Simulation summary

Within GGA-PBE, copper zinc tin selenide (Cu₂ZnSnSe₄) in I4̄2m, No. 121 (-1.6% uniaxial strain along [100]) is found to have a strain energy of 0.772 meV/atom and a longitudinal stress in uniaxial tension (+) or compression (−) of -0.621 GPa.
lead tin selenide (Pb₆SnSe₇) in I4/mmm, No. 139 was studied in GFN1-xTB (tight binding) (remark: without LO-TO splitting), where its highest optical phonon frequency at Γ equals 189 cm^-1.
ordered Cd₀.₅Zn₀.₅O in R3m, No. 160 (at 4 GPa) was studied in PET-OMat-S (machine-learned potential) (remark: without LO-TO splitting), where its highest optical phonon frequency at Γ equals 543 cm^-1.
intermetallic KMg₂Ga in F4̄3m, No. 216 was studied in GGA-PBE, where its D(E) averaged from about 0.2 eV below to about 0.2 eV above EF equals 0.554 states/eV per atom and its mean carrier speed at the Fermi energy equals 6.069 10⁵ m/s.
lead tin telluride (PbSnTe₂) in R3̄m, No. 166 was studied in HSE, where its calculated Eg^dir equals 0.742 eV.
Within SevenNet-l3i5+D3(BJ) (machine-learned potential), Ge₂CO₂ in I4̄m2, No. 119 (+0.5% biaxial strain in the (001) plane) (remark: doubtful: it relaxed to a cell whose proportions differ from the given one's by over 8%; without LO-TO splitting) is found to have a highest optical phonon frequency at Γ of 687 cm^-1.
tantalum tin selenide (TaSnSe₄) in P3̄m1, No. 164 (-1.5% biaxial strain in the (0001) plane) was studied in optB88-vdW, where its D(E) averaged from about 0.2 eV below to about 0.2 eV above EF equals 0.373 states/eV per atom, its strain energy equals 4.751 meV/atom and its mean in-plane stress σ∥ (positive = tensile) equals -2.167 GPa.
Within GGA-PBE, GeHf₂O₆ in C222, No. 21 (+1.5% biaxial strain in the (100) plane) is found to have an atomic volume of 22.4 Å³ per atom.
Within GGA-PBEsol, In2TeS in Cm is found to have a crystallographic density Dx of 5.832 g cm⁻³ and a mean NN distance of 2.796 Å.
zinc blende aluminum monophosphide in F4̄3m, No. 216 was studied in MACE-MPA-0 (machine-learned potential), where its G_VRH equals 44.38 GPa, its Hill Young's modulus EH equals 115.3 GPa, its C11 equals 131.0 GPa, its C12 equals 78.37 GPa, its C44 equals 62.97 GPa and its Poisson's ratio νH in the Hill approximation equals 0.300.
Within PET-MAD-S 1.6 (machine-learned potential), TaNbC2 in P-6 (+1.2% biaxial strain in the (0001) plane) is found to have a strain energy of 5.884 meV/atom and a mean in-plane stress σ∥ (positive = tensile) of 6.417 GPa.
tetragonal perovskite PbVO₃ (spins alternating (001) planes) was studied in SCAN (remark: doubtful: it includes the strain energy of another functional's geometry), where its total energy referenced to the ferromagnetically initialised calculation equals -0.84 meV per V atom.